Calculations on the (001) surface of MnCo4Ga5 [P4/mmm] with RPBE (remark: relaxed again to a c axis 7% longer than its try's) yield a C adsorption energy (RPBE) of 1.40 eV.

Calculations on the (010) facet of monoclinic CuGaTeS [Cc, #9] with RPBE (remark: relaxed again to a volume 9% larger than its try's) yield a C adsorption energy (RPBE) of 4.24 eV.

Calculations on the (112) facet of tetragonal Pd3Zn [I4/mmm, #139] with RPBE yield a C adsorption energy (RPBE) of 2.442 eV, a CH3 adsorption energy using the revised PBE functional of Hammer, Hansen and Nørskov of 1.00 eV and a relative adsorption energy Ead(C) − Ead(CH3) at the RPBE level of 1.44 eV.

With RPBE, we obtain for the (001) facet of tetragonal Sc5ZrCo4 [P4/mmm, #123] (slab: large) a C adsorption energy (RPBE) of 0.51 eV, an O adsorption energy (RPBE) of -2.84 eV and a carbon adsorption energy minus oxygen adsorption energy calculated with the RPBE functional of 3.349 eV.

With RPBE, we obtain for the (001) facet of tetragonal ZrIr2In7 [I4/mmm, #139] (slab: large) a C adsorption energy (RPBE) of 1.80 eV.

Calculations on the (010) facet of orthorhombic Ba3Zn4 [Cmcm, #63] with RPBE (remark: relaxed again to a volume 9% larger than its try's) yield a C adsorption energy (RPBE) of 2.79 eV.

With RPBE, we obtain for orthorhombic Rh2CuZn3 [Cmmm, #65] a C adsorption energy (RPBE) of 2.69 eV.

Calculations on the (112) facet of tetragonal InAlSb2 [P-4m2, #115] with RPBE yield a C adsorption energy (RPBE) of 3.86 eV.

With RPBE, we obtain for the (001) surface of ScIrAl5 [P4/mmm] a C adsorption energy (RPBE) of 1.465 eV, a CH3 adsorption energy using the revised PBE functional of Hammer, Hansen and Nørskov of 0.37 eV and a relative adsorption energy Ead(C) − Ead(CH3) at the RPBE level of 1.09 eV.

Calculations on the (001) facet of tetragonal V4Cr5 [I4/mmm, #139] with RPBE yield a C adsorption energy (RPBE) of -0.41 eV, an O adsorption energy (RPBE) of -2.44 eV and a carbon adsorption energy minus oxygen adsorption energy calculated with the RPBE functional of 2.03 eV.